| formula | symmetry | case | theory | remark | isotropic ¹⁷O hyperfine coupling a [MHz] | axial ¹⁷O hyperfine coupling b (A∥ = a + 2b) [MHz] | quadrupole coupling eQVzz/h of ¹⁷O [MHz] | net spin on the atom (in its Voronoi cell) [electrons] |
|---|---|---|---|---|---|---|---|---|
| monoclinic HfO2 | P2_1/c | Si–S complex (Si_{Hf}–S_{O}), charge +1, spin 1/2, on the O site with 4 Hf at a mean 2.20 Å, about C1 symmetry, nucleus: O with 1 Si at 1.76 Å and 2 Hf at 2.12 to 2.19 Å, 2.62 Å from the atom with the most spin | PBEsol on HSE06 geometries | this charge is never the stable one | -4.21 | -3.29 | -3.37 | 0.021 |